Simulation summary

Crystal & System & Theory & Remark & Thermochemical threshold energy at 0 K [eV] \\
\hline
reaction BH$_{2}$(g) + e⁻ → BH(g) + H⁻(g) & - & PBE0-D3(BJ)//ωB97X-D3(BJ) & not checked against measurements & 3.14 \\
CHCN⁻ formation by electron attachment to gas-phase CH$_{2}$CN with loss of a neutral hydrogen atom & parent molecule: cyanomethyl radical & ωB97M-V//ωB97X-D3(BJ) & not checked against measurements & 2.43 \\
gas-phase ion-pair formation e⁻ + TiMeF2 → TiMeF⁺ + F⁻ + e⁻ & - & PBE0-D3(BJ)//ωB97X-D3(BJ) & not checked against measurements & 10.30 \\
gas-phase dissociative ionization e⁻ + Mo(NMe2)4 → Mo(NMe2)3⁺ + NMe2 + 2 e⁻ & - & PBE0-D3(BJ)//ωB97X-D3(BJ) & not checked against measurements; a ground state's spin is unsure & 8.43 \\
the gas-phase ion-pair formation e⁻ + In(NCO) → In⁺ + NCO⁻ + e⁻ & - & PBE0-D3(BJ)//ωB97X-D3(BJ) & not checked against measurements & 6.53 \\
dissociative (e,2e) reaction of gas-phase InF leading to F⁺ and atomic In & - & CCSD(T)//ωB97X-D3(BJ) & not checked against measurements & 22.70 \\
dissociative ionization of gas-phase WO(OH)2 by electron impact to give W(OH)2⁺ + O + 2e⁻ & - & B2GP-PLYP-D3(BJ)//ωB97X-D3(BJ) & not checked against measurements & 14.72 \\
ZrBr$_{2}$⁻ formation by electron attachment to gas-phase ZrBr$_{3}$ with loss of a neutral bromine atom & - & ωB97M-V//ωB97X-D3(BJ) & not checked against measurements; a ground state's spin is unsure & 2.84 \\
gas-phase dissociative ionization e⁻ + SnCl2(OtBu) → SnCl2⁺ + OtBu + 2 e⁻ & - & r2SCAN-D4//ωB97X-D3(BJ) & not checked against measurements & 11.27 \\
electron-impact ion-pair formation from gas-phase Rh(C$_{2}$H$_{4}$) giving C$_{2}$H$_{4}$⁺ + Rh⁻ & - & CCSD(T)//ωB97X-D3(BJ) & not checked against measurements; an atom's spin-orbit lowering may be too small & 11.12 \\
the gas-phase dissociative electron attachment e⁻ + ReF2 → ReF + F⁻ & - & ωB97M-V//ωB97X-D3(BJ) & not checked against measurements; a ground state's spin is unsure & 1.78 \\
PI⁻ formation by electron attachment to gas-phase POI with loss of a neutral oxygen atom & - & r2SCAN-D4//ωB97X-D3(BJ) & not checked against measurements & 4.88 \\
the gas-phase dissociative ionization e⁻ + S(O)H → SH + O⁺ + 2 e⁻ & - & PBE0-D3(BJ)//ωB97X-D3(BJ) & not checked against measurements & 18.07 \\
the gas-phase dissociative electron attachment e⁻ + Hf(iPr)Cl3 → Hf(iPr)Cl2 + Cl⁻ & - & B2GP-PLYP-D3(BJ)//ωB97X-D3(BJ) & not checked against measurements & 2.03 \\
gas-phase dissociative electron capture by [AlF$_{3}$(thf)] producing a free F atom and [AlF$_{2}$(thf)]⁻ in the form of a weakly bound ion–molecule complex & thf: tetrahydrofuran & B2GP-PLYP-D3(BJ)//ωB97X-D3(BJ) & not checked against measurements & 6.06 \\
gas-phase dissociative ionization e⁻ + SnMe3(NCO) → SnMe2(NCO) + CH3⁺ + 2 e⁻ & - & B2GP-PLYP-D3(BJ)//ωB97X-D3(BJ) & not checked against measurements & 12.67 \\